Calculated properties

| Formula | System | Functional | Remark | Minimum C-Ti distance between adsorbate C and surface Ti [angstrom] | Minimum O-Ti distance between adsorbate O and surface Ti [angstrom] | Length of the shortest O-H···O H-bond, measured from the surface H atom to the acceptor [angstrom] | Maximum change in C–O bond length upon adsorption [angstrom] | Largest C-C bond length change upon adsorption [angstrom] | Maximum change in C–F bond length upon adsorption [angstrom] |
|---|---|---|---|---|---|---|---|---|---|
| hexafluoroacetylacetone (enol) adsorbed on TiN(111), with a full layer of O in the places of the next N, and H on one O in three | non-dissociative adsorption, θ = 1.08 nm⁻² | r²SCAN+rVV10 | an idealized termination; a bond of the surface opens | 2.07 | 1.90 | 1.94 | 0.156 | -0.040 | 0.034 |